MgZnO2 (Pmc21) with Si on 3.12% of the Zn sites (6.6×10²⁰ cm⁻³), ordered alloy, periodic array of neutral dopants, at the undoped r2SCAN lattice, no spin-orbit coupling
functional: TASK on r2SCAN geometries
remark: not checked against measurements
Fermi level relative to the conduction band minimum of the undoped host at the same electron concentration with a jellium background: 1.033 eV

Zn2SnO4 (P4122) with Cl on 6.25% of the O sites (3.1×10²¹ cm⁻³), periodic array of neutral dopants, site beside 3 Zn and 1 Sn, at the undoped r2SCAN lattice, no spin-orbit coupling
functional: LAK on r2SCAN geometries
remark: not checked against measurements
Fermi level relative to the conduction band minimum of the undoped host at the same electron concentration with a jellium background: 1.916 eV

ZnTe:Br (F-43m, N_Br = 5.6×10²⁰ cm⁻³, 3.12% of Te sites), neutral dopants in a periodic supercell, lattice constants fixed at the undoped r2SCAN+rVV10 values, without SOC
functional: r²SCAN
remark: not checked against measurements
E<sub>F</sub> relative to the CB edge (undoped host, rigid bands, equal number of added electrons): 0.576 eV
density of states at the Fermi energy for a rigid-band model of the pristine host with equal electron density: 3.6e+21 per eV per cm³

heavily silicon-doped GaAlAs<sub>2</sub> (P-4m2) with 12.5% aluminum-site substitution (1.4×10²¹ cm⁻³), ordered-alloy model without spin-orbit coupling, periodic arrangement of neutral dopant atoms, undoped bulk r2SCAN cell dimensions
functional: LAK on r2SCAN geometries
remark: not checked against measurements; the sampled k-points may miss some valleys
electron Fermi energy referenced to the conduction band edge: 0.444 eV

hexagonal ZnO (P63mc) in which Ti substitutes for 1.39% of the Zn (dopant concentration 5.9×10²⁰ cm⁻³), neutral dopants in a periodic supercell, undoped r2SCAN lattice parameters, without SOC
functional: TASK on r2SCAN geometries
remark: not checked against measurements; the Fermi level is uncertain
electron Fermi energy referenced to the conduction band edge: 1.117 eV

fluorine-doped rutile GeO<sub>2</sub> (P42/mnm), 2.08% O-site substitution, 1.5×10²¹ cm⁻³, neutral dopants in a periodic supercell, undoped r2SCAN lattice parameters, without SOC
functional: r²SCAN
remark: not checked against measurements
E<sub>F</sub> relative to the CB edge (undoped host, rigid bands, equal number of added electrons): 1.286 eV
density of states at the Fermi energy for a rigid-band model of the pristine host with equal electron density: 2.3e+21 per eV per cm³

hydrogen-doped rutile GeO<sub>2</sub> (P42/mnm), 1.04% O-site substitution, 7.5×10²⁰ cm⁻³, neutral dopants in a periodic supercell, undoped r2SCAN lattice parameters, without SOC
functional: TASK on r2SCAN geometries
remark: not checked against measurements
Fermi level relative to the conduction band minimum of the undoped host at the same electron concentration with a jellium background: 0.836 eV

MoSe<sub>2</sub> (2H polytype, P63/mmc) containing 6.7×10²⁰ Re atoms per cm³ on 4.17% of its Mo lattice sites, bulk layered compound, periodic impurities in the neutral charge state, lattice vectors from r2SCAN+rVV10 before doping, SOC off
functional: TASK on r2SCAN+rVV10 geometries
remark: not checked against measurements
E<sub>F</sub> relative to the CB edge (undoped host, rigid bands, equal number of added electrons): 0.081 eV
density of states at the Fermi energy for a rigid-band model of the pristine host with equal electron density: 1.4e+22 per eV per cm³

hexagonal InN (P63mc) in which C substitutes for 2.78% of the In (dopant concentration 8.9×10²⁰ cm⁻³), neutral dopants repeated periodically, r2SCAN lattice constants of the undoped host, site symmetry m (C<sub>s</sub>), SOC neglected
functional: LAK on r2SCAN geometries
remark: not checked against measurements
electron Fermi energy referenced to the conduction band edge: 1.434 eV

AlP (F-43m) with S on 1.56% of the P sites (3.8×10²⁰ cm⁻³), periodic array of neutral dopants, at the undoped r2SCAN lattice, no spin-orbit coupling
functional: TASK on r2SCAN geometries
remark: not checked against measurements
Fermi level relative to the conduction band minimum of the undoped host at the same electron concentration with a jellium background: 0.247 eV

Br-doped wurtzite CdSe (P6₃mc) with Br on 1.39% of the Se sites (2.4×10²⁰ cm⁻³), neutral dopants in a periodic supercell, lattice constants fixed at the undoped r2SCAN+rVV10 values, without SOC
functional: LAK on r2SCAN geometries
remark: not checked against measurements
Fermi level relative to the conduction band minimum of the undoped host at the same electron concentration with a jellium background: 0.740 eV

Si3Ge (P-4m2) with P on 0.521% of the Si sites (1.9×10²⁰ cm⁻³), ordered alloy, periodic array of neutral dopants, site beside 4 Si, at the undoped r2SCAN lattice, site symmetry -42m, no spin-orbit coupling
functional: r²SCAN
remark: not checked against measurements; another form is close in energy, and other methods may prefer it; the sampled k-points may miss some valleys
Fermi level relative to the conduction band minimum of the undoped host at the same electron concentration with a jellium background: 0.225 eV

tantalum-doped rutile GeO<sub>2</sub> (P42/mnm), 2.08% Ge-site substitution, 7.5×10²⁰ cm⁻³, neutral dopants in a periodic supercell, undoped r2SCAN lattice parameters, without SOC
functional: LAK on r2SCAN geometries
remark: not checked against measurements; dopant states pin the Fermi level, so the carrier count is an estimate
E<sub>F</sub> relative to the CB edge (undoped host, rigid bands, equal number of added electrons): 0.123 eV
density of states at the Fermi energy for a rigid-band model of the pristine host with equal electron density: 3.7e+20 per eV per cm³

I-doped wurtzite CdS (P6₃mc) with I on 2.78% of the S sites (5.5×10²⁰ cm⁻³), neutral dopants in a periodic supercell, lattice constants fixed at the undoped r2SCAN+rVV10 values, without SOC
functional: LAK on r2SCAN geometries
remark: not checked against measurements
E<sub>F</sub> relative to the CB edge (undoped host, rigid bands, equal number of added electrons): 0.887 eV
density of states at the Fermi energy for a rigid-band model of the pristine host with equal electron density: 1.3e+21 per eV per cm³

GaP (space group F-43m) doped with Te to 1.5×10²¹ cm⁻³ (6.25% substitution of P), neutral dopants in a periodic supercell, undoped r2SCAN lattice parameters, without SOC
functional: TASK on r2SCAN geometries
remark: not checked against measurements; the sampled k-points may miss some valleys
electron Fermi energy referenced to the conduction band edge: 0.396 eV

hexagonal ZnO (P63mc) in which H substitutes for 1.39% of the O (dopant concentration 5.9×10²⁰ cm⁻³), neutral dopants in a periodic supercell, undoped r2SCAN lattice parameters, without SOC
functional: TASK on r2SCAN geometries
remark: not checked against measurements
Fermi level relative to the conduction band minimum of the undoped host at the same electron concentration with a jellium background: 0.793 eV

hexagonal InN (P63mc) in which Si substitutes for 2.78% of the In (dopant concentration 8.9×10²⁰ cm⁻³), neutral dopants in a periodic supercell, undoped r2SCAN lattice parameters, without SOC
functional: HSE06 on r2SCAN geometries
remark: not checked against measurements
E<sub>F</sub> relative to the CB edge (undoped host, rigid bands, equal number of added electrons): 1.563 eV
density of states at the Fermi energy for a rigid-band model of the pristine host with equal electron density: 1.5e+21 per eV per cm³

4H-SiC (space group P6₃mc) with 0.781% of the C atoms replaced by Sb (3.8×10²⁰ cm⁻³), charge-neutral periodic doping, hexagonal site bonded to 4 silicon atoms, cell fixed to the undoped r2SCAN lattice, dopant site symmetry 3m, no spin-orbit interaction
functional: TASK on r2SCAN geometries
remark: not checked against measurements; another form is close in energy, and other methods may prefer it
E<sub>F</sub> relative to the CB edge (undoped host, rigid bands, equal number of added electrons): 0.245 eV
density of states at the Fermi energy for a rigid-band model of the pristine host with equal electron density: 3e+21 per eV per cm³

GaSb (F-43m) with Sn on 1.56% of the Ga sites (2.7×10²⁰ cm⁻³), periodic array of neutral dopants, at the undoped r2SCAN+rVV10 lattice, no spin-orbit coupling
functional: LAK on r2SCAN geometries
remark: not checked against measurements; the sampled k-points may miss some valleys
electron Fermi energy referenced to the conduction band edge: 0.353 eV

anatase TiO2 (I41/amd) with W on 6.25% of the Ti sites (1.8×10²¹ cm⁻³), periodic array of neutral dopants, at the undoped r2SCAN lattice, no spin-orbit coupling
functional: r²SCAN
remark: not checked against measurements
E<sub>F</sub> relative to the CB edge (undoped host, rigid bands, equal number of added electrons): 0.611 eV
density of states at the Fermi energy for a rigid-band model of the pristine host with equal electron density: 1.5e+22 per eV per cm³

MoSe<sub>2</sub> (2H polytype, P63/mmc) containing 3.2×10²⁰ Br atoms per cm³ on 1% of its Se lattice sites, bulk layered compound, periodic impurities in the neutral charge state, lattice vectors from r2SCAN+rVV10 before doping, SOC off
functional: r2SCAN on r2SCAN+rVV10 geometries
remark: not checked against measurements
E<sub>F</sub> relative to the CB edge (undoped host, rigid bands, equal number of added electrons): 0.083 eV
density of states at the Fermi energy for a rigid-band model of the pristine host with equal electron density: 6.1e+21 per eV per cm³

In-doped wurtzite CdSe (P6₃mc) with In on 1.39% of the Cd sites (2.4×10²⁰ cm⁻³), neutral dopants in a periodic supercell, lattice constants fixed at the undoped r2SCAN+rVV10 values, without SOC
functional: r²SCAN
remark: not checked against measurements
electron Fermi energy referenced to the conduction band edge: 0.795 eV

B-substituted R3m InGaZnO4 (Zn-site fraction 6.25%, dopant density 7.7×10²⁰ cm⁻³), crystal with Ga and Zn in separate layers, periodic array of neutral dopants, at the undoped r2SCAN lattice, site symmetry m, no spin-orbit coupling
functional: LAK on r2SCAN geometries
remark: not checked against measurements; another form is close in energy, and other methods may prefer it
electron Fermi energy referenced to the conduction band edge: 0.965 eV

cubic SrTiO<sub>3</sub> (Pm-3m) doped with Cl on 4.17% of the O sites (2.1×10²¹ cm⁻³), neutral dopants in a periodic supercell, undoped r2SCAN lattice parameters, without SOC
functional: LAK on r2SCAN geometries
remark: not checked against measurements; forms that distort the whole host were lower
E<sub>F</sub> relative to the CB edge (undoped host, rigid bands, equal number of added electrons): 0.214 eV
density of states at the Fermi energy for a rigid-band model of the pristine host with equal electron density: 1.7e+22 per eV per cm³